Simulation summary

Calculations on a Tl3VSe4(110) slab (space group I-43m) (top layer half a layer of Tl, then Se) with r2SCAN+rVV10 yield a surface energy γ of 0.28 J/m².
With r²SCAN, we obtain for a Ti4CN3(10-1) slab (space group P2/c) (top layer Ti4CN3, then Ti4CN3) a surface energy γ of 1.56 J/m².
With r2SCAN+rVV10, we obtain for an ordered Mg0.25Hg0.5Cd0.25Se(102) slab (space group I-42m) (top layer MgHg2CdSe4, then MgHg2CdSe4) a surface energy γ of 0.42 J/m².
With r2SCAN+rVV10, we obtain for the (100) surface of rock-salt HgTe (space group Fm-3m) (ending in HgTe over HgTe) a surface energy γ of 0.38 J/m².
Calculations on a Th2Ag(110) slab (space group I4/mcm) (top layer half a layer of Ag, then Th) with r²SCAN yield a surface energy γ of 1.25 J/m².
Calculations on a SrMnSeO6(0001) slab (space group P312) (top layer half a layer of Sr, then 3 O) with r2SCAN+U yield a surface energy γ of 1.14 J/m².
Calculations on a monoclinic MnSO3·3H2O(10-1) slab (top layer H (out of OH), then OH, OH, S, O (out of OH), H, O, Mn, OH2, O, O, OH2, Mn, O, H, OH, S, OH, OH, OH, OH, S, OH and H) with r2SCAN+U+rVV10 yield a surface energy γ of 0.54 J/m².
With r²SCAN, we obtain for a PtAgB(10-11) slab (space group R-3m) (top layer Ag, then B) a surface energy γ of 1.32 J/m².
Calculations on the (01-15) surface of BaNi2(PO4)2 (space group R-3) (ending in O over O) with r2SCAN+U yield a surface energy γ of 0.86 J/m².
Calculations on a TiGe2(131) slab (space group Cmcm) (top layer TiGe, then 2 Ge) with r²SCAN yield a surface energy γ of 1.11 J/m².
Calculations on an YFeCoB2(001) slab (space group I-4m2) (top layer half a layer of Y, then B) with r²SCAN yield a surface energy γ of 1.96 J/m².
Calculations on a stannite-type Cu2ZnGeS4(101) slab (top layer half a layer of Zn, then S) with r²SCAN yield a surface energy γ of 0.72 J/m².
Calculations on a double perovskite La2ZnTiO6(001) slab (top layer half a layer of La2O2, then 2 O, ZnTi, 2 O and La2O2) with r²SCAN yield a surface energy γ of 1.84 J/m².
With r²SCAN, we obtain for a Sr2Ir(OH)8(010) slab (space group P21/c) (top layer H, then O) a surface energy γ of 0.44 J/m².
With r²SCAN, we obtain for the (100) surface of Y5Si4 (space group Pnma) (ending in Si over 2 Y) a surface energy γ of 1.07 J/m².
With r²SCAN, we obtain for the (011) surface plane of stranskiite (CuZn2(AsO4)2) (top layer Zn, then O) a surface energy γ of 0.64 J/m².
Calculations on the (105) surface of CoPt4 (space group I4/mmm) (ending in CoPt4 over CoPt4) with r²SCAN yield a surface energy γ of 1.71 J/m².
Calculations on an Y3CuSiS7(10-10) slab (space group P63) (top layer S, then S and Y) with r²SCAN yield a surface energy γ of 0.67 J/m².
Calculations on the (10-10) surface of Sr3CrTi2O9 (space group P-3m1) (ending in half a plane of O over SrTiO) with r²SCAN yield a surface energy γ of 1.22 J/m².
Calculations on the (10-12) surface of BaGa(BO3)F2 (space group P63/m) (ending in F (out of OF) over O (out of OF) and F) with r²SCAN yield a surface energy γ of 0.79 J/m².
With r²SCAN, we obtain for a Gd3Co2Ge4(010) slab (space group C2/m) (top layer Gd3Co2Ge4, then Gd3Co2Ge4) a surface energy γ of 1.45 J/m².
With r2SCAN+U, we obtain for the (011) surface of Ba2FeO4 (space group P21/c) (ending in O over BaO2) a surface energy γ of 0.66 J/m².
In the lab, Ag (Fm-3m) shows a mean surface energy of 1.13 J/m² (solid-vapor). Calculations on a face-centered cubic Ag(110) slab (top layer Ag, then Ag) with r²SCAN yield a surface energy γ of 1.06 J/m².
With r²SCAN, we obtain for a cubic Laves phase TmIr2(100) slab (top layer half a layer of Ir, then Tm) a surface energy γ of 2.26 J/m².